## Si(100)-(2×1):Cl with one Cl on each dimer atom, etch step (*Ge)2(*SiCl)SiCl + Cl2(g) → (*Ge)2SiCl2 + *SiCl2 (Cl2 breaking the Si-Si dimer bond; Ge in place of two of the site's Si neighbours), 1.18 nm² cell
r2SCAN+rVV10 results
remark: not checked against measurements
adsorption energy before reaction (negative if bound): -0.18 eV
reaction energy (from the separated reactants to the product): -1.65 eV

## 4H-SiC(000-1), otherwise H-terminated, reaction C2H2(g) → C2H2* (addition to dangling bonds; one C atom bonds to the bare site) at a bare C atom, a neighbouring C bears H, 0.98 nm² cell
rev-vdW-DF2//r2SCAN+rVV10 results
remark: not checked against measurements
adsorption energy before reaction (negative if bound): -0.23 eV
reaction energy (from the separated reactants to the product): -1.28 eV

## a-SiO<sub>2</sub> slab with a surface OH concentration of 4.1 per nm², reaction O-H* + SiH3(NiPr2) → O-SiH2(NiPr2)* + H2 (first ligand exchange), 1.45 nm² cell
HSE06-D3(BJ)//r2SCAN+rVV10 with a ωB97M-V cluster correction results
remark: not checked against measurements; one patch of a glass that a learned potential made
adsorption energy before reaction (negative if bound): -0.95 eV
reaction energy (from the separated reactants to the separated products): -1.74 eV
reaction energy (from the separated reactants to the adsorbed products, before desorption): -1.53 eV

## Al<sub>0.25</sub>Ga<sub>0.75</sub>N(000-1):H, reaction Mg(C5H5)2(g) + H* → MgC5H5* + C5H6(g) (exchange with a surface group; the molecule's C atom bonds to the surface group's H atom, and the rest of the molecule stays on the surface) at a surface N atom, H on three top atoms in four, 1.04 nm² cell
RPBE//r2SCAN+rVV10 results
remark: not checked against measurements; one random arrangement of the alloy
adsorption energy before reaction (negative if bound): 0.54 eV
reaction energy (from the separated reactants to the separated products): 0.28 eV
reaction energy (from the separated reactants to the adsorbed products, before desorption): 1.61 eV

## β-Si3N4(0001) with 6.0 NH2 and 6.0 NH per nm², reaction Ru(dmbd)(CO)3 → Ru(dmbd)(CO)2* + CO (neutral ligand's displacement; dmbd = 2,3-dimethylbutadiene), 1.50 nm² cell
rev-vdW-DF2//r2SCAN+rVV10 results
remark: not checked against measurements
adsorption energy before reaction (negative if bound): -0.49 eV
reaction energy (from the separated reactants to the separated products): 0.56 eV
reaction energy (from the separated reactants to the adsorbed products, before desorption): 0.45 eV
desorption energy of the gaseous product: 0.12 eV

## clean silicon (001) surface with a 2×1 reconstruction, reaction PH3(g) → PH2* + H* (dissociative adsorption; PH2 goes to the Si atom and H to the Sb atom) at the two atoms of one dimer (bare Si and bare Sb), 2.36 nm² cell
r2SCAN+rVV10 results
remark: not checked against measurements; the adsorbed state is at another site
adsorption energy before reaction (negative if bound): -1.23 eV

## clean (10-10) facet of wurtzite-structure ZnO, ligand transfer O* + BF3 → O-BF2* + F*, which hands F to a top Zn atom (originally bonded to 3 O), 1.34 nm² cell
rev-vdW-DF2//r2SCAN+rVV10 results
remark: not checked against measurements
adsorption energy before reaction (negative if bound): -1.57 eV
reaction energy (from the separated reactants to the product): -1.23 eV

## hydroxylated monoclinic ZrO2(001), with 7.5 bridging OH per nm², reaction O-H* + HfCp(NMe2)3 → O-Hf(C5H5)(NMe2)2* + HNMe2 (first ligand exchange), 1.07 nm² cell
r2SCAN+rVV10 results
remark: not checked against measurements; a ligand has slipped in that state
adsorption energy before reaction (negative if bound): -1.37 eV

## bare a-InGaZnO<sub>4</sub> slab, etch step CHF3(g) → CHF2 (on 1 O) + F (on 1 Ga) (CHF3 breaking its C-F bond), 1.16 nm² cell
RPBE//r2SCAN+rVV10 results
remark: not checked against measurements; one patch of a glass that a learned potential made
adsorption energy before reaction (negative if bound): -0.03 eV
reaction energy (from the separated reactants to the product): -1.07 eV

## α-AlF3(01-12) at its sixfold site, ligand transfer F* + Al(CH3)3 → CH3* + AlF(CH3)2, which hands CH3 to a top Al atom (originally bonded to 6 F), 1.92 nm² cell
rev-vdW-DF2//r2SCAN+rVV10 results
remark: not checked against measurements
adsorption energy before reaction (negative if bound): -1.62 eV
reaction energy (from the separated reactants to the separated products): -0.09 eV
reaction energy (from the separated reactants to the adsorbed products, before desorption): -1.79 eV
desorption energy of the gaseous product: 1.69 eV

## otherwise H-covered Ge(110), reaction AsH3(g) → AsH2* + H* (dissociative adsorption) at two bonded surface atoms (bare Ge and bare Ge), 1.36 nm² cell
r2SCAN+rVV10 results
remark: not checked against measurements
adsorption energy before reaction (negative if bound): -0.66 eV
reaction energy (from the separated reactants to the product): -1.83 eV

## HfF<sub>4</sub>(100) with one added HfF<sub>4</sub> unit, ligand transfer F* + SiHCl(CH3)2 → Cl* + SiHF(CH3)2, which hands Cl to the added Hf atom (originally bonded to 6 F), 1.52 nm² cell
ωB97M-V//r2SCAN+rVV10 results
remark: not checked against measurements
adsorption energy before reaction (negative if bound): -0.78 eV
reaction energy (from the separated reactants to the separated products): -0.14 eV
reaction energy (from the separated reactants to the adsorbed products, before desorption): -0.93 eV
desorption energy of the gaseous product: 0.79 eV

## fluorinated alpha-Al<sub>2</sub>O<sub>3</sub>(0001), 10.2 F/nm², ligand transfer F* + Hacac → acac* + HF, which hands acac to a top Al atom (originally bonded to 2 O and 2 F), 1.37 nm² cell
rev-vdW-DF2//r2SCAN+rVV10 results
remark: not checked against measurements; the starting site has a lower form
adsorption energy before reaction (negative if bound): -1.59 eV
reaction energy (from the separated reactants to the separated products): -1.05 eV
reaction energy (from the separated reactants to the adsorbed products, before desorption): -1.47 eV
desorption energy of the gaseous product: 0.42 eV

## H-covered Si0.75Ge0.25(001)-2×1, strained to the lattice of Si (−1.0%), reaction Si3H8(g) + H* → SiH3* + Si2H6(g) (exchange with a surface group; the molecule's Si atom gives one of its own H atoms to the leaving group, and takes the surface's) at a surface Si atom, 2.36 nm² cell
r2SCAN+rVV10 results
remark: not checked against measurements; one random arrangement of the alloy
adsorption energy before reaction (negative if bound): -0.43 eV
reaction energy (from the separated reactants to the separated products): -0.23 eV
reaction energy (from the separated reactants to the adsorbed products, before desorption): -0.48 eV
desorption energy of the gaseous product: 0.25 eV

## Mo(110) with a 0.5 ML p(2×1) O overlayer in threefold hollow sites, reaction MeOH → OMe* + H* (dissociative adsorption), 1.12 nm² cell
RPBE//r2SCAN+rVV10 results
remark: not checked against measurements
adsorption energy before reaction (negative if bound): -0.07 eV
reaction energy (from the separated reactants to the product): -0.01 eV
reaction energy (from the separated reactants to the product, at the best site found): -0.93 eV

## fluorinated β-phase Ga<sub>2</sub>O<sub>3</sub>(010) with 11.6 F per square nanometre, ligand transfer F* + AlCl2(CH3) → Cl* + AlFCl(CH3), which hands Cl to a top Ga atom (originally bonded to 3 F and 2 O), 1.37 nm² cell
RPBE//r2SCAN+rVV10 results
remark: not checked against measurements; the surface is metastable, as it has a lower form
adsorption energy before reaction (negative if bound): -1.13 eV
reaction energy (from the separated reactants to the separated products): -0.44 eV
reaction energy (from the separated reactants to the adsorbed products, before desorption): -0.69 eV
desorption energy of the gaseous product: 0.25 eV

## clean silicon (001) surface with a 2×1 reconstruction, reaction SnH4(g) → SnH3* + H* (dissociative adsorption; SnH3 goes to the Ge atom and H to the Si atom) at the two atoms of one dimer (bare Si and bare Ge), 2.36 nm² cell
r2SCAN+rVV10 results
remark: not checked against measurements
adsorption energy before reaction (negative if bound): -0.74 eV
reaction energy (from the separated reactants to the product): -2.31 eV

## bare NiO(100), etch step CH3Cl(g) → CH3 (on 1 Ni) + Cl (on 1 Ni) (CH3Cl breaking its C-Cl bond), 1.38 nm² cell
RPBE//r2SCAN+rVV10 results
remark: not checked against measurements; no Hubbard U
adsorption energy before reaction (negative if bound): 0.15 eV
reaction energy (from the separated reactants to the product): 0.24 eV

## clean 2×1-reconstructed Si(001) surface with one Sn impurity just beneath the reaction site, reaction GeH4(g) → GeH3* + H* (dissociative adsorption) at the two atoms of one dimer (bare Si and bare Si), 2.36 nm² cell
RPBE//r2SCAN+rVV10 results
remark: not checked against measurements
adsorption energy before reaction (negative if bound): -0.02 eV
reaction energy (from the separated reactants to the product): -1.77 eV

## AlN(000-1):H, reaction Ga(CH3)3(g) + H* → Ga(CH3)2* + CH4(g) (exchange with a surface group; the molecule's C atom bonds to the surface group's H atom, and the rest of the molecule stays on the surface) at a surface N atom, H on three top atoms in four, 1.00 nm² cell
RPBE//r2SCAN+rVV10 results
remark: not checked against measurements
adsorption energy before reaction (negative if bound): -0.39 eV
reaction energy (from the separated reactants to the separated products): -0.29 eV
reaction energy (from the separated reactants to the adsorbed products, before desorption): 0.02 eV

## bare monoclinic HfO<sub>2</sub>(-111), reaction Hf(NEtMe)4 → Hf(NEtMe)3* + NEtMe* (dissociative adsorption), 1.31 nm² cell
rev-vdW-DF2//r2SCAN+rVV10 results
remark: not checked against measurements; a more strongly bound state lies off this path
adsorption energy before reaction (negative if bound): -2.86 eV